DFT results

Crystal	Space group	Case	Method	Remark	Result
tetragonal Y5SnS4(001) slab	I4/m	11.2 Å film	MACE-MPA-0 (machine-learned potential)	-	surface formation energy 0.50 J/m²
tetragonal Ti2NbSn	P4/mmm	neutral Ti on the Sn site, 32-atom cell, from the pure elements	MS-PBEl	doubtful: it includes the strain energy of another functional's geometry	defect formation energy 1.97 eV